Calculated properties

SrSeS (#63)
functional: PET-OMAD-S+D3(BJ) (machine-learned potential)
formation energy: -1.44 eV per atom